DFT results

According to r2SCAN shifted to the HSE06 gap, AcB₃O₆ (Ibam) has a long-wavelength index of refraction of 1.69, a high-frequency dielectric constant of 2.86, a n at 589 nm of 1.71, an optical anisotropy Δn in the long-wavelength limit of 0.042, a birefringence Δn at 589 nm of 0.043 and an Abbe number Vd of 76.
At the r2SCAN shifted to the HSE06 gap level, K₂CaCeO₄ (P2/m) shows a long-wavelength index of refraction of 1.84, a high-frequency dielectric constant of 3.37, a n at 589 nm of 1.87, an optical anisotropy Δn in the long-wavelength limit of 0.146, a birefringence Δn at 589 nm of 0.163 and an Abbe number Vd of 29.